At the PBEsol ΔSCF on r²SCAN+rVV10 geometries level, an N atom (bonded to 2 C and Ta; one of 2 alike) of intact adsorbed Ta(NMe2)5 on bare Mo(110) (coverage 0.89 per nm²) (remark: not checked against measurements; partly dissociated, with a bond stretched by over 18%; at best metastable, as a reacted form is lower; the hole is probably overscreened in this small cell; a charge-transfer final state, so the main line may lie higher) shows a core-level N 1s binding-energy shift (relative to N bonded to 2 C and Ta in gaseous Ta(NMe2)5, 1.45, 1.45 and 1.98 Å from its heavy neighbours, after adding the adsorbate-free surface's work function) of -0.55 eV.

According to r²SCAN+rVV10, the reaction Zn(CH3)2(g) + H* → ZnCH3* + CH4(g) (exchange with a surface group; the molecule's C atom bonds to the surface group's H atom, and the rest of the molecule stays on the surface) at a surface P atom on InP(001)-(2×2), H-covered (one H per dimer, 1.39 nm² cell) has a zero-point vibrational energy (ZPVE) correction to the barrier height, measured from the adsorbed state of -0.07 eV, a zero-point vibrational energy (ZPVE) correction to the TS energy, relative to the separated reactants of -0.05 eV, a zero-point vibrational energy (ZPVE) correction to the adsorption energy of the reactant before it reacts of 0.02 eV and a ΔZPE of reaction (separated reactants → separated products) of 0.07 eV.

According to HSE06+rVV10 on r²SCAN+rVV10 geometries, isolated V atom on substrate-free 1T-HfSe2 single layer with a cross-layer Se vacancy pair on nearest-neighbour top and bottom sites (remark: the same calculation in r2SCAN+rVV10 missed its lab check; the empty opening is metastable) has an E_sheet + E_free atom − E_sheet+atom at the most stable site of 3.53 eV and a most favourable site energy, adatom on the perfect sheet taken as zero of -0.82 eV.

According to r²SCAN, Ge1 Pt1 Sr1 [P213, No. 198] (crystal structure from r2SCAN) has a resistivity–mean free path product, constant-λ approximation of 41.3 ×10⁻¹⁶ Ω m².

According to B2GP-PLYP-D3(BJ)//ωB97X-D3(BJ), gaseous CrO2H(OiPr) (name: hydrido(isopropoxo)dioxochromium) (remark: not checked against measurements; the double hybrid and the other functionals disagree) has a vertical electron affinity of 0.83 eV.

According to GGA-PBEsol, Gd-substituted Pbca ZrO2 (antipolar orthorhombic), Gd/(all cations) = 6.25%, compensating O vacancy site fraction = 1.56% (0% biaxial strain relative to the polar phase's (111) plane, lowest-energy orientation for this phase, one Zr30Gd2O63 SQS cell) (remark: not checked against measurements) has a ΔE vs. polar Pca21 film of -5.3 meV per formula unit.

According to detailed balance with unit sticking on r²SCAN+rVV10//rev-vdW-DF2, CH3CHCH2 adsorbed on Si-terminated C54-TiSi2(111) (remark: the same calculation in rev-vdW-DF2 missed its lab check on binding energies) has a lg(k_des/s⁻¹) at T = 200 °C of 9.5, a lg(k_des/s⁻¹) at T = 300 °C of 11.0 and a lg(k_des/s⁻¹) at T = 400 °C of 12.0.

According to PBEsol on r²SCAN geometries, Co in solid solution in molybdenum monocarbide [P-6m2, No. 187] (chemical potentials bounded by the elemental phases or spontaneous vacancy formation, competing compounds not considered) (remark: not checked against measurements) has an equilibrium activation energy for diffusion by the interstitial mechanism, relative to its most stable site (Mo-rich limit) of 4.67 eV and an equilibrium activation energy for diffusion by the interstitial mechanism, relative to its most stable site (C-rich limit) of 5.11 eV.

According to harmonic transition-state theory on r²SCAN+rVV10//rev-vdW-DF2, the decomposition of adsorbed SiClN(C(CH3)(NCH(CH3)2))(CH(CH3)2) to adsorbed N,N'-diisopropylacetamidinate and adsorbed SiCl on the silicon-terminated (111) surface of CoSi2 (iPr-amd: N,N'-diisopropylacetamidinate) (remark: the same calculation in rev-vdW-DF2 missed its lab check on barriers) has a log10 k_fwd (s⁻¹) at 200 °C of 0.2, a log10 k_fwd (s⁻¹) at 300 °C of 2.5, a log10 k_fwd (s⁻¹) at 400 °C of 4.0 and a log10 of the reverse rate constant in s⁻¹ at 300 °C, per site at unit coverages of 0.4.

According to transition-state theory on optB88-vdW//r²SCAN+rVV10, bis(ethylcyclopentadienyl)ruthenium adsorbed on a full inhibitor layer of butyltrihydroxysilane (bound by Si(nBu)(OH)3 → SiC4H11O3* + H*; 2.8 per nm²), less one molecule per cell, on SiOCH, modeled as methylated amorphous SiO2 with 2.8 Si-CH3 and 1.4 OH per nm² (1.45 nm² supercell) (remark: not checked against measurements; one patch of a glass that a learned potential made; the slab may have a lower form; with estimated vibrations) has an Arrhenius activation energy for molecular desorption (250 °C) of 1.08 eV, a log10 of the rate coefficient for molecular desorption in s⁻¹ at 150 °C of 5.4, a log10 of the rate coefficient for molecular desorption in s⁻¹ at 250 °C of 7.9 and a log10 of the rate coefficient for molecular desorption in s⁻¹ at 350 °C of 9.5.

According to optB88-vdW//rev-vdW-DF2, Al(CH3)3 adsorbed on Ru(10-15) (remark: the same calculation in rev-vdW-DF2 missed its lab check on binding energies; some starts fell apart, so it may be short-lived) has an adsorption free energy in the harmonic approximation at 200 °C and 10 Pa of -1.28 eV, an adsorption free energy in the harmonic approximation at 300 °C and 10 Pa of -1.01 eV and an adsorption free energy in the harmonic approximation at 400 °C and 10 Pa of -0.75 eV.

At the r²SCAN + defect scattering theory level, off-center C on the Al site in Al3 Pd2 [P-3m1, No. 164] (Al site with multiplicity 1 and Wyckoff letter a) (remark: not checked against measurements) shows a direction-averaged residual resistivity per atomic percent in the dilute limit of 13.4 μΩ cm per at.%, a dilute-limit defect resistivity per at.% for current along a of 9.81 μΩ cm per at.% and an out-of-plane (c-axis) residual resistivity per at.%, dilute limit of 20.6 μΩ cm per at.%.

At the HSE06 + Boltzmann transport with a constant relaxation time level, Cu4 K1 Se3 [P4/mmm, No. 123] (crystal structure from r2SCAN) (remark: the same calculation in r2SCAN missed its lab check on Hall coefficients for a constant mean free path; so anisotropic that a polycrystal's value can lie far from the mean) shows an ordinary Hall coefficient R_0 at 295 K in a weak field parallel to a (negative for electron-like carriers) of 10.8 ×10⁻¹⁰ m³/C, a low-field ordinary Hall coefficient R_H at 295 K for B ∥ c of 3.89 ×10⁻¹⁰ m³/C and an ordinary ⟨R_H⟩ (295 K, B → 0, orientation average) of 8.50 ×10⁻¹⁰ m³/C.

At the PBE0-D3(BJ)//ωB97X-D3(BJ) level, vapor-phase AlH(OH) splitting into neutral AlH and OH fragments (remark: not checked against measurements) shows a bond dissociation energy at 0 K of 4.03 eV.

According to r²SCAN-D4//ωB97X-D3(BJ), the gas-phase dissociative ionization e⁻ + AlCl2(dmae) → AlCl2⁺ + dmae + 2 e⁻ (dmae: 2-dimethylaminoethoxo) (remark: not checked against measurements) has a 0 K thermochemical threshold energy of 13.61 eV.

At the r²SCAN level, C substituting for S (CS) in 2H-tungsten(IV) sulfide (2H polytype, at the measured lattice, charge 0, C3v symmetry, local vibrational mode: the 2nd highest of 2) shows a harmonic isotope shift ν(¹³C) − ν(¹²C) for substitution of the defect C atom of -23.5 cm^-1.

According to GGA-PBEsol, the Ni vacancy on Ni/Si-terminated δ-Ni2Si(001) (bulk-truncated surface, most stable termination) (remark: not checked against measurements; a lower form of the defect may exist; this ideal face wouldn't be stable in equilibrium) has an E_form^eff (T = 300 °C, vs. bulk crystal at exact stoichiometry) of 0.45 eV.

At the HSE level, a vacant O site near the interface of SiO2 on Si3N4 (0.4 Å from interface 1 in a-SiO2, coordinated by 2 Si, E_F at the a-Si3N4 VBM, chemical potential referenced to O2 molecules) (remark: one site in one model; the carrier is trapped on other atoms nearby; not checked against measurements) shows a ΔE_f, charge state -1 of 8.46 eV and a ΔE_f, charge state -2 of 12.27 eV.

At the r²SCAN level, interstitial H in ZrSiO4 [I41/amd] (in its lowest form at each charge) (remark: not checked against measurements) shows a V_rel (q = -1, E_F = VBM) of 2.9 Å^3, an Ω_rel for q = -1 with E_F at the conduction-band minimum of -1.6 Å^3, a formation energy shift per percent of tensile biaxial (001) strain, q = -1, at E_F = E_V of 25 meV/%, a lowest slope of formation energy vs. tensile strain among defect orientations, uniaxial stress along [100], charge -1, Fermi level at the valence band maximum of -10 meV/% and a max. dE_f/dε over orientations (uniaxial stress ∥ [100], tensile ε > 0, q = -1, E_F = E_VBM) of 33 meV/%.

According to r²SCAN with a full core hole, an O atom (neighbours Ga at 1.84 Å (which has 4 O), In at 2.08 Å (5 O), In at 2.13 Å (5 O)) in amorphous indium gallium zinc oxide with an atomic ratio of In:Ga:Zn = 10:1:1 (no defects, quench #1, broadening = 1 eV, energy calibrated to expt. ZnO peak) (remark: not checked against measurements; a learned potential made the glass) has an oxygen K-edge photoabsorption cross section at peak 1 of 2 of 1.03 Mb and an O K-edge XANES peak height (absolute cross section, 2nd of 2 peaks) of 0.68 Mb.

At the a collision-limit estimate on PBE0-D3(BJ) level, the gas-phase reaction InMe2(NEt2) → InMe2 + NEt2 (remark: not checked against measurements) shows an upper limit of log10 k∞ (k∞ in s⁻¹) at 200 °C of -7.1, an upper limit of log10 k∞ (k∞ in s⁻¹) at 300 °C of -2.4 and an upper limit of log10 k∞ (k∞ in s⁻¹) at 400 °C of 0.9.

According to LAK ΔSCF on r²SCAN geometries, a Ga atom (neighbours O at 1.88, 1.90, 1.96 and 2.00 Å; H at 1.68 Å; nearest metal In at 2.95 Å; 1.68 Å from the defect) at an O vacancy holding two H (charge +2; as one H on metal and a hydroxyl; the missing O was bonded to 2 In, 1 Ga and 1 Zn; nearest metals Ga at 2.0 Å, In at 2.2 Å, Zn at 2.5 Å, In at 2.5 Å and Zn at 3.2 Å) in amorphous-phase InGaZnO4 (remark: not checked against measurements; a learned potential made the glass; without the cell's charged background, about 0.2 eV higher per unit of positive charge) has a ΔBE(Ga 2p) relative to the Ga mean in the defect-free film of 0.13 eV.

According to r²SCAN, C substituting for N adjacent to C substituting for Si (CN–CSi) in β-trisilicon tetranitride [P63/m, No. 176] (charge -3, C1 symmetry, local vibrational mode: the highest of 2 found about its light atoms, mainly a stretch of C-C) (remark: further local modes may be missing) has a fractional contribution of one of the defect's two carbon atoms to the kinetic energy of the mode of 0.54, a mode kinetic energy fraction on the second of the defect's two C atoms of 0.44 and a vibration angle from the c-axis for one of the two defect C atoms of 59 deg.

At the r²SCAN level, the 11 O atoms (those within 4 Å of the defect) at an O vacancy holding one H (charge +1; as H on metal; the missing O was bonded to 2 Ga and 1 Zn; nearest metals Ga at 1.8 Å, Zn at 2.1 Å, Ga at 2.3 Å, Zn at 2.9 Å and In at 3.2 Å) in amorphous indium gallium zinc oxide with an atomic ratio of In:Ga:Zn = 2:1:2 (remark: not checked against measurements; a learned potential made the glass; without the cell's charged background, about 0.2 eV higher per unit of positive charge) shows an average defect-induced change in the initial-state O 1s binding energy of the same atoms of -0.07 eV.

At the RPBE + dilute-defect thermodynamics level, Al on the Os site (AlOs) in Al1 Os1 [Pm-3m, No. 221] (remark: not checked against measurements) shows a low-temperature effective formation energy at exact stoichiometry of 0.98 eV.

According to r²SCAN-D4//PBE0-D3(BJ), the gas-phase reaction SiCl3(OMe) → SiHCl3 + HCHO (remark: not checked against measurements) has a ΔH_298K for the reaction of 204.6 kJ/mol.

At the optB88-vdW//r²SCAN+rVV10 level, the reaction NH2* + AcOH → OAc* + NH3 (AcOH = acetic acid) on AlN(0001) with every outermost Al atom capped, 75% by NH2 and 25% by NH3 (1.00 nm² supercell) (remark: not checked against measurements; the polar slab has an unscreened field) shows a ΔE_rxn (separated reactants → adsorbed products) of -0.96 eV, an energy of the separated products relative to the separated reactants of -0.66 eV and an energy required to desorb the gaseous product of 0.30 eV.

According to RPBE//rev-vdW-DF2, the dissociation of adsorbed MoO2Cl2 into adsorbed MoO2Cl and Cl on Mo/Si-terminated tetragonal MoSi2(110) (remark: this method puts whole depositions too far uphill) has an energy of reaction with all species adsorbed separately of -0.08 eV.

According to scalar-relativistic LDA, a single gas-phase pair of neutral V and Zr atoms (lowest electronic state found, relative to the separated-atom limit) (remark: not checked against measurements) has a V(r = 1.2 Å) of 34.68 eV, a V(r = 1.3 Å) of 18.36 eV, a V(r = 1.4 Å) of 8.237 eV, a V(r = 1.5 Å) of 2.175 eV, a V(r = 1.6 Å) of -1.508 eV and a V(r = 1.8 Å) of -4.512 eV.

According to r²SCAN, an N dangling bond (backed by two Ga and one Al) near the interface of Si3N4 on the polar faces of Al0.25Ga0.75N (1.0 Å into the Al0.25Ga0.75N from interface 2, the N face, (000-1), of Al0.25Ga0.75N against Si3N4, total charge 0, reaction: N-H + H′2 → N-H′ + HH′) (remark: one path at one site in one model; an end point may not be fully relaxed; the path dips below its end; more than one step, with one saddle converged; only H's modes are counted; not checked against measurements) has a ZPE(TS) − ZPE(initial state), H isotope of -0.010 eV, a ΔZPE of the forward barrier for D of -0.007 eV, a zero-point correction to the reverse barrier with hydrogen of -0.012 eV, a ΔZPE‡_rev (D) of -0.009 eV, a zero-point energy of the products minus that of the reactants, with hydrogen of 0.002 eV and a ΔE_ZPE (reaction, D) of 0.002 eV.

At the HSE06 (partly with r²SCAN force constants) + T-matrix and Boltzmann transport level, B substituting for P (BP) in gallium monophosphide (1E20 defects/cc, defect charge -2, free-carrier scattering off) (remark: the same calculation in r2SCAN missed its lab check on dopants that give free carriers; the defect's scattering is probably a little low) shows an average inverse phonon lifetime due to defects at 0.5 THz of 0.0013 ns⁻¹, an average inverse phonon lifetime due to defects at 1 THz of 0.025 ns⁻¹, an average inverse phonon lifetime due to defects at 1.5 THz of 0.13 ns⁻¹, an average inverse phonon lifetime due to defects at 2 THz of 0.68 ns⁻¹ and an average inverse phonon lifetime due to defects at 3 THz of 22 ns⁻¹.

At the rev-vdW-DF2//r²SCAN+rVV10 level, the reaction C5H9O2* + H2 → tBuCOOH + H* at a full inhibitor layer of pivalic acid (bound by tBuCOOH + OH* → C5H9O2* + H2O; 3.6 per nm²) on amorphous Al2O3 with 7.2 OH per nm² (1.11 nm² cell) (remark: r2SCAN+rVV10 missed its lab check on layers' densities and losses; one patch of a glass that a learned potential made; the slab has a lower form) shows a ΔE_rxn (separated reactants → adsorbed products) of 0.96 eV, an energy of the separated products relative to the separated reactants of 2.03 eV and an energy required to desorb the gaseous product of 1.07 eV.